Calculated properties

At the r²SCAN+rVV10 level, one adsorbed Ir atom at a B-type step (triangular microfacet) of Ir(111) with an alternating Ir–Ni step edge (remark: this method missed its lab check on barriers; the adatom is metastable, as it's lower once it enters or rearranges the surface; the slab's magnetism may be an artefact; the added element's arrangement is assumed) shows a barrier for descending the step by exchange, from its upper edge of 0.507 eV and a Ehrlich-Schwoebel barrier by exchange (descent saddle less terrace saddle) of -0.087 eV.